Computed values

- Ca<sub>3</sub>SiF<sub>2</sub> (Cmcm, no. 63): DFT-PBEsol lowest optical-branch frequency at the BZ center (negative for an imaginary mode) 63.86 cm^-1
- La<sub>2</sub>CoRh<sub>2</sub>Ni (C2/m, no. 12): PBEsol+DMFT maximum PM-phase persistent d-shell moment 0.552 μB, maximum equal-time d-shell moment 1.556 μB, quasiparticle mass enhancement 1/Z 1.522
- TiHfIr2 (P4/mmm): DFT-r2SCAN ΔH<sub>f</sub> -0.97 eV per atom
- Al<sub>2</sub>BP<sub>2</sub>As (P3m1, no. 156), (0001)-plane biaxial strain: +1%, cell clamped out of plane: PET-MAD-S 1.6+D3(BJ) (machine-learned potential) E(ε) − E(0) 2.502 meV atom⁻¹, mean in-plane stress σ<sub>∥</sub> (positive = tensile) 2.163 GPa